Hf3TiAl2C2 (hafnium titanium aluminum carbide) [#187] was studied in GGA-PBEsol, where its density of states within about 0.4 eV of the Fermi level equals 0.346 states/eV per atom and its energy relative to the P3m1 order equals -0.021 meV/atom. Within r²SCAN, TaNb3Se8 [P2/m] (+1.5% uniaxial strain along [100], other dimensions held) is found to have a density of states within about 0.4 eV of the Fermi level of 0.603 states/eV per atom, an energy relative to the unstrained cell of 1.277 meV/atom and a uniaxial stress, positive in tension of 1.131 GPa. the Sr-Li-Sn compound SrLiSn [#194] ((0001)-plane biaxial strain: +1.5%) was studied in DFT-LDA (remark: doubtful), where its density of states within about 0.4 eV of the Fermi level equals 0.210 states/eV per atom. Within DFT-LDA, In2B4N5As [#156] (remark: doubtful: the k-mesh, or the interpolation on it, may be too coarse) is found to have a density of states within about 0.4 eV of the Fermi level of 0.199 states/eV per atom. FeCoSn2 [P6/mmm] (+2.4% biaxial strain in the (0001) plane) was studied in GGA-PBE, where its density of states within about 0.4 eV of the Fermi level equals 0.857 states/eV per atom, its spin polarisation near the Fermi level equals -11.36 %, its largest spin moment on one atom equals 2.090 μB, its energy relative to the unstrained cell equals 15.36 meV/atom and its mean in-plane stress, positive in tension equals 5.555 GPa. Within GGA-PBE, WSi2 (tungsten silicide) [#70] is found to have a density of states within about 0.4 eV of the Fermi level of 0.323 states/eV per atom and an energy relative to the P6422 structure of 306.0 meV/atom. Within GGA-PBE, Ta3VC4 (tantalum vanadium carbide) [#11] is found to have a density of states within about 0.4 eV of the Fermi level of 0.379 states/eV per atom. Zr2SeTe3 [#164] was studied in GGA-PBE, where its density of states within about 0.4 eV of the Fermi level equals 0.431 states/eV per atom. Ti7Ru3Al4 [P4mm] was studied in DFT-LDA, where its density of states within about 0.4 eV of the Fermi level equals 0.834 states/eV per atom. Within PBE+D3(BJ), HfPt3S7Se [#156] (pressurized to 4.5 GPa) is found to have a density of states within about 0.4 eV of the Fermi level of 0.129 states/eV per atom. Within GGA-PBE, MgCdW2O6 (magnesium cadmium tungsten oxide) [#31] is found to have a density of states within about 0.4 eV of the Fermi level of 0.361 states/eV per atom. Within GGA-PBEsol, HfVCo2Si2 (hafnium vanadium cobalt silicide) [#26] is found to have a density of states within about 0.4 eV of the Fermi level of 0.747 states/eV per atom.